First-principles data

Within hybrid DFT (HSE06), a neutral Ga-on-P antisite defect in FrGaP (space group Immm, No. 71) (30-atom cell) is found to have a density of states within about 0.4 eV of the Fermi level of 0.141 states/eV per atom. Within DFT (r2SCAN), a neutral Se vacancy (site 4 of 6) in Hf2Se3Te (space group P3m1) (36-atom cell) is found to have a density of states within about 0.4 eV of the Fermi level of 0.319 states/eV per atom. Within LAK, Sc2NiPtCu2Sn2 (space group P-4m2, No. 115) is found to have a density of states within about 0.4 eV of the Fermi level of 0.339 states/eV per atom. WVO4 (space group Pbcn) was studied in MS1 (remark: not the ground state), where its density of states within about 0.4 eV of the Fermi level equals 0.378 states/eV per atom, its spin polarisation near the Fermi level equals 44.51 % and its largest spin moment on one atom equals 2.103 μB. Within mTASK, a neutral Y-on-Pd antisite (next to 8 Pd and 4 Y) in LaYPd6 (space group P4/mmm) (32-atom cell) is found to have a density of states within about 0.4 eV of the Fermi level of 0.213 states/eV per atom. A Li atom occupying a Pd lattice site in SrPdAg4 (space group P-6m2, No. 187) (1 in 6) was studied in hybrid DFT (HSE06), where its density of states within about 0.4 eV of the Fermi level equals 0.282 states/eV per atom. TaW2Mo8 (space group C2/m, No. 12) was studied in DFT (LDA), where its density of states within about 0.4 eV of the Fermi level equals 0.563 states/eV per atom. Within TM, Ta2Ru3Co3 (space group P4mm, No. 99) is found to have a density of states within about 0.4 eV of the Fermi level of 1.086 states/eV per atom. A neutral Ni vacancy in Ca2MgNi2 (space group P4/mbm) (30-atom cell) was studied in DFT (PBEsol), where its density of states within about 0.4 eV of the Fermi level equals 0.639 states/eV per atom. Within DFT (PBEsol), an Al atom occupying a Mg lattice site in MgLaNi2P2 (space group P-3m1, No. 164) (1 in 4) is found to have a density of states within about 0.4 eV of the Fermi level of 0.410 states/eV per atom. Ti3TaGa2N2 (space group P3m1) was studied in DFT (PBEsol), where its density of states within about 0.4 eV of the Fermi level equals 0.441 states/eV per atom. A neutral Ag vacancy in Sc3Rh2Ag (space group P4/mmm) (24-atom cell) was studied in r²SCAN+SOC, where its density of states within about 0.4 eV of the Fermi level equals 0.619 states/eV per atom. Within hybrid DFT (HSE06), a neutral Zn vacancy defect (next to 4 Ag, 2 La and 6 Zn) in LaAg5Zn7 (space group C2, No. 5) (26-atom cell) is found to have a density of states within about 0.4 eV of the Fermi level of 0.323 states/eV per atom. Within DFT (PBEsol), a Sn atom occupying a Ga lattice site (site 1 of 3) in Ca2IrPd3Ga4 (space group C222, No. 21) (1 in 12) is found to have a density of states within about 0.4 eV of the Fermi level of 0.437 states/eV per atom. Within SG4, TiCu2Sb (space group P4/mmm, No. 123) is found to have a density of states within about 0.4 eV of the Fermi level of 0.492 states/eV per atom. Within hybrid DFT (HSE06), a neutral P-on-S antisite defect in UPS (space group P4/nmm, No. 129) (24-atom cell) is found to have a density of states within about 0.4 eV of the Fermi level of 0.302 states/eV per atom, a spin polarisation near the Fermi level of 34.12 %, a net spin moment of the cell of 17.01 μB and a largest spin moment on one atom of 2.206 μB. Within DFT (PBEsol), a neutral La vacancy defect (10-fold site) in La2Cu2P3 (space group P-1, No. 2) (28-atom cell) is found to have a density of states within about 0.4 eV of the Fermi level of 0.437 states/eV per atom. CaCr2B6 (space group Immm, No. 71) was studied in DFT (LDA), where its density of states within about 0.4 eV of the Fermi level equals 0.438 states/eV per atom. Within r²SCAN+rVV10+SOC, Ti4CN2 (space group P1, No. 1) is found to have a density of states within about 0.4 eV of the Fermi level of 0.352 states/eV per atom. Ba2Pt3PdZn4 (space group P-4m2, No. 115) was studied in hybrid DFT (HSE06), where its density of states within about 0.4 eV of the Fermi level equals 0.268 states/eV per atom. Y3SeS2 (space group P-3m1, No. 164) was studied in DFT (r2SCAN), where its density of states within about 0.4 eV of the Fermi level equals 0.468 states/eV per atom. Within WC, Nb substituting for Pb in PbO2 (space group Pnma) (12.5% Nb) is found to have a density of states within about 0.4 eV of the Fermi level of 0.095 states/eV per atom. A neutral Al-on-Cu antisite defect in V2CuAl (space group P4/mmm, No. 123) (32-atom cell) was studied in HSEsol, where its density of states within about 0.4 eV of the Fermi level equals 0.539 states/eV per atom. Within hybrid DFT (HSE06), TiMo2SiC4 (space group P3m1, No. 156) is found to have a density of states within about 0.4 eV of the Fermi level of 0.205 states/eV per atom. Fe9CoPt2 (space group P4/mmm, No. 123) was studied in DFT (r2SCAN), where its density of states within about 0.4 eV of the Fermi level equals 0.536 states/eV per atom, its spin polarisation near the Fermi level equals -52.25 % and its largest spin moment on one atom equals 3.118 μB. Within r²SCAN+rVV10, Ge2SbS3 (space group P-1) is found to have a density of states within about 0.4 eV of the Fermi level of 0.185 states/eV per atom. WAlO4 (space group P2_1/c, No. 14) was studied in DFT (LDA), where its density of states within about 0.4 eV of the Fermi level equals 0.461 states/eV per atom. CrB-type ScSi (space group Cmcm) was studied in MS0, where its density of states within about 0.4 eV of the Fermi level equals 0.477 states/eV per atom. A neutral N vacancy defect (next to 3 Cr and 3 Ti) in Ti4CrCN4 (space group R-3m, No. 166) (40-atom cell) was studied in r²SCAN+rVV10, where its density of states within about 0.4 eV of the Fermi level equals 0.364 states/eV per atom, its spin polarisation near the Fermi level equals -11.39 %, its net spin moment of the cell equals 7.181 μB and its largest spin moment on one atom equals 2.339 μB. Within DFT (PBEsol), Nb2Mo2C3 (space group C2/m, No. 12) is found to have a density of states within about 0.4 eV of the Fermi level of 0.414 states/eV per atom. Within DFT (r2SCAN), a neutral Hf-on-Ti antisite in Hf3NbTi2C6 (space group C2/m) (24-atom cell) is found to have a density of states within about 0.4 eV of the Fermi level of 0.177 states/eV per atom. S substituting for B in WB (space group C2/c) (1 in 14) was studied in hybrid DFT (HSE06), where its density of states within about 0.4 eV of the Fermi level equals 0.292 states/eV per atom.